First-principles data

Zr(H₂PO₄)(PO₄)·2H₂O (P2₁, no. 4) | r²SCAN+rVV10 and r²SCAN (remark: signs depend on the cell's orientation) | piezoelectric matrix element e34 (stress-charge form) -0.18 C/m2 | piezoelectric matrix element e36 (stress-charge form) -0.06 C/m2
Mg3TeSe2 (Cc) | r²SCAN+rVV10 and r²SCAN (remark: signs depend on the cell's orientation) | piezoelectric matrix element e11 (stress-charge form) 0.17 C/m2 | piezoelectric matrix element e12 (stress-charge form) -0.17 C/m2 | piezoelectric matrix element e13 (stress-charge form) -0.01 C/m2 | piezoelectric matrix element e15 (stress-charge form) 0.12 C/m2 | piezoelectric matrix element e24 (stress-charge form) 0.13 C/m2 | piezoelectric matrix element e26 (stress-charge form) -0.18 C/m2
Ca₂ScAlS₅ (Cmc2₁, no. 36) | DFT-r2SCAN (remark: signs depend on the cell's orientation) | piezoelectric matrix element e15 (stress-charge form) 0.29 C/m2 | piezoelectric matrix element e24 (stress-charge form) 0.19 C/m2 | piezoelectric matrix element e31 (stress-charge form) 0.36 C/m2 | piezoelectric matrix element e32 (stress-charge form) 0.21 C/m2 | piezoelectric matrix element e33 (stress-charge form) 0.86 C/m2
half-Heusler TaRhSn | DFT-r2SCAN (remark: signs depend on the cell's orientation) | piezoelectric matrix element e14 (stress-charge form) -0.69 C/m2
BiAl(BO₃)₂ (C2, no. 5) | DFT-r2SCAN (remark: signs depend on the cell's orientation) | piezoelectric matrix element e34 (stress-charge form) -0.38 C/m2 | piezoelectric matrix element e36 (stress-charge form) 0.11 C/m2
ScGeTaO₆ (P4₂nm, no. 102) | DFT-r2SCAN (remark: signs depend on the cell's orientation) | piezoelectric matrix element e15 (stress-charge form) 0.70 C/m2 | piezoelectric matrix element e31 (stress-charge form) 0.67 C/m2 | piezoelectric matrix element e33 (stress-charge form) 0.25 C/m2
Sn₂P₂S₆ (Pc, no. 7) | DFT-r2SCAN (remark: signs depend on the cell's orientation) | piezoelectric matrix element e31 (stress-charge form) 0.12 C/m2 | piezoelectric matrix element e32 (stress-charge form) 0.25 C/m2 | piezoelectric matrix element e33 (stress-charge form) 0.93 C/m2 | piezoelectric matrix element e35 (stress-charge form) 0.17 C/m2
Ga₂SiTe (I4̄2d, no. 122) | r²SCAN+rVV10 and r²SCAN (remark: signs depend on the cell's orientation) | piezoelectric matrix element e14 (stress-charge form) 0.29 C/m2 | piezoelectric matrix element e36 (stress-charge form) 0.33 C/m2
GeV₃O₉ (Cc, no. 9) | r²SCAN+U and HSE06 (remark: signs depend on the cell's orientation) | piezoelectric matrix element e11 (stress-charge form) -0.13 C/m2 | piezoelectric matrix element e12 (stress-charge form) 0.01 C/m2 | piezoelectric matrix element e13 (stress-charge form) -0.02 C/m2 | piezoelectric matrix element e15 (stress-charge form) -0.02 C/m2 | piezoelectric matrix element e24 (stress-charge form) 0.01 C/m2 | piezoelectric matrix element e26 (stress-charge form) 0.04 C/m2
CuZn₂WO₆ (P1, no. 1) | r²SCAN and HSE06 (remark: signs depend on the cell's orientation) | piezoelectric matrix element e11 (stress-charge form) -0.03 C/m2 | piezoelectric matrix element e12 (stress-charge form) -1.26 C/m2 | piezoelectric matrix element e13 (stress-charge form) -1.27 C/m2 | piezoelectric matrix element e14 (stress-charge form) -0.16 C/m2 | piezoelectric matrix element e15 (stress-charge form) 0.35 C/m2 | piezoelectric matrix element e16 (stress-charge form) -0.08 C/m2
In₂SnSe₅ (P1, no. 1) | r²SCAN+rVV10 and r²SCAN (remark: signs depend on the cell's orientation) | piezoelectric matrix element e21 (stress-charge form) -0.04 C/m2 | piezoelectric matrix element e22 (stress-charge form) 0.00 C/m2 | piezoelectric matrix element e23 (stress-charge form) 0.23 C/m2 | piezoelectric matrix element e24 (stress-charge form) -0.04 C/m2 | piezoelectric matrix element e25 (stress-charge form) -0.13 C/m2 | piezoelectric matrix element e26 (stress-charge form) -0.01 C/m2
BiTeO₄ (C2, no. 5) | DFT-r2SCAN (remark: signs depend on the cell's orientation) | piezoelectric matrix element e14 (stress-charge form) 1.35 C/m2 | piezoelectric matrix element e16 (stress-charge form) -2.97 C/m2 | piezoelectric matrix element e21 (stress-charge form) -0.98 C/m2 | piezoelectric matrix element e22 (stress-charge form) -1.31 C/m2 | piezoelectric matrix element e23 (stress-charge form) -0.87 C/m2 | piezoelectric matrix element e25 (stress-charge form) -0.25 C/m2